DFT results

At the dielectric-dependent range-separated hybrid r2SCAN level, 1T-HfSe2 (monolayer, free-standing), defect: Cl adatom (remark: a shallow level, mostly set by the cell's size; depends on the cell's size; one charge is never the lowest in HSE06 (negative U); such values missed their lab check) shows an ε(-1/0) − E_v of 0.55 eV, an E_c − ε(-1/0) of 1.51 eV and a (0/-1) transition level referenced to vacuum of -5.95 eV. According to r²SCAN, the point defect Pt_{Si} in α-quartz SiO2 in P3221 (M_tot = 1 μ_B at q = -1, M_tot = 0 μ_B at q = -2, metastable state at q = -2) (remark: this method missed its lab check) has an ε(-2/-1) − E_v of 4.69 eV and an E_c − ε(-2/-1) of 1.91 eV. At the HSE level, H adatom on free-standing monolayer SnO (remark: one charge is never the lowest in HSE06 (negative U); such values missed their lab check) shows an ε(0/+1) − E_v of 2.35 eV, an E_c − ε(0/+1) of 1.64 eV, a (+1/0) transition level referenced to vacuum of -3.75 eV, an ε(-1/0) − E_v of 1.94 eV, an E_c − ε(-1/0) of 2.05 eV and a (0/-1) transition level referenced to vacuum of -4.16 eV. According to HSE, the point defect Al_{i} in zinc blende InP in F-43m (remark: a lower state may be missing; this method missed its lab check) has an ε(+2/+3) − E_v of 0.78 eV, an E_c − ε(+2/+3) of 0.63 eV, an ε(+1/+2) − E_v of 1.16 eV and an E_c − ε(+1/+2) of 0.26 eV. According to HSE, the point defect P_{N} in α-GaN (total magnetization (μB): 1 for q = +1, 0 for q = 0) has an ε(0/+1) − E_v of 0.17 eV and an E_c − ε(0/+1) of 3.05 eV. According to HISS, Te on O's site in monoclinic ZrO2 in P21/c (on the O site with 3 Zr neighbours at a mean 2.09 Å, net spin 0 μB at charge +2 and 1 μB at charge +1, in a metastable form at charge +1) (remark: it has rearranged away from the named sites; one charge is never the lowest (negative U); this method missed its lab check) has an ε(+1/+2) − E_v of 3.94 eV and an E_c − ε(+1/+2) of 2.20 eV. According to rev-vdW-DF2, Ti on Mo's site beside a vacancy of Te in free-standing monolayer 2H-MoTe2 (remark: such values missed their lab check) has an ε(-2/-1) − E_v of 1.08 eV, an E_c − ε(-2/-1) of 0.02 eV and a (-1/-2) transition level referenced to vacuum of -4.00 eV. At the HSE level, vanadium (V, which isn't a vacancy) on Si's site in 3C-SiC in F-43m (remark: less sure for a partly filled d or f shell; a lower state may be missing; this method missed its lab check) shows an ε(0/+1) − E_v of 1.20 eV, an E_c − ε(0/+1) of 1.03 eV, an ε(-1/0) − E_v of 2.06 eV and an E_c − ε(-1/0) of 0.17 eV.